At the DFT (r2SCAN) level, HfZr2P in No. 86 shows a density of 8.37 g/cm3, an E_compound − E_competing phases of 20 meV per atom, an atomisation energy per atom of 6.18 eV/atom and a Fermi-level density of states of 0.65 per eV per atom.